Calculated properties

crystal  space group  case  functional  remark  CBM effective mass [m₀]
Y<sub>3</sub>Sc<sub>2</sub>InN<sub>6</sub>  P2/m  under uniaxial strain of +0.75% in the [100] direction  DFT (PBEsol)  -  0.24
Ta3VO10  Amm2  -1.6% biaxial strain in the (001) plane  DFT (PBEsol)  doubtful  1.45